Q: What does PET-MAD, on structures that it relaxed and DFT didn't give for a (0001) slab of calcium thorium phosphide (Ca2Th4P5) (P-3m1) (remark: on (0001), nearest to Ca)?
A: The dissociation barrier of adsorbed H2O (MLIP, on MLIP-relaxed structures) is 0.15 eV and the transition-state energy E_TS for dissociative adsorption of H2O (ML force field for both relaxation and energies) is -0.63 eV.